Within r2SCAN, BaB6 (Pm-3m) is found to have a formation enthalpy of -0.50 eV per atom. As measured, BaB6 (Pm-3m) has a formation enthalpy of -79.6 kcal/mol (298 K).
Within r2SCAN, on the structure from HSE06, Cu$_{4}$TiS$_{4}$ (I$\bar{4}$2m, no. 121) is found to have a r2SCAN electronic dielectric constant ε$_{∞}$ of 8.69.
CsLi$_{2}$Sb (Fm$\bar{3}$m, no. 225) was studied in HSE06, where its calculated min. direct gap equals 1.75 eV.
Within r2SCAN, MgMo2S4 (P-1) is found to have a formation enthalpy of -1.07 eV per atom.
BaFe2O4·H2O (Cm) was studied in r2SCAN+rVV10, where its calculated energy gap equals 2.50 eV.
Gd$_{3}$Al$_{2}$C$_{2}$N$_{2}$ (R$\bar{3}$m, no. 166) was studied in r2SCAN, where its shear modulus equals 117 GPa and its Young's modulus equals 281 GPa.
CaNiC$_{2}$ (Amm2, no. 38) was studied in r2SCAN, where its V/N equals 12.4 Å3/atom.
Within the RPA on formation and cohesion (on PBEsol's orbitals), Li$_{4}$Pd (I4/m, no. 87) is found to have an energy of formation from the elements within the RPA of -0.22 eV per atom and an atomisation energy per atom within the random phase approximation (RPA) of 2.10 eV per atom.
Within r2SCAN, WMoC2 (Pmm2) is found to have a crystallographic density D$_{x}$ of 12.15 g/cm^3, an energy above the convex hull of competing phases of 1 meV atom⁻¹ and a density of states at the Fermi level of 0.175 per eV per atom.
Within HSE06, AgYTe$_{2}$ (P3m1, no. 156) is found to have a V/N of 32.0 Å3/atom.
Within HSE06, ordered Cs$_{0.4}$Na$_{0.2}$Li$_{0.4}$I (C2/m, no. 12) is found to have a calculated energy gap of 4.99 eV.
Fe4O5(OH)3 (P1) was studied in r2SCAN+rVV10, where its crystallographic density D$_{x}$ equals 4.46 g/cm^3 and its energy of cohesion equals 4.73 eV per atom.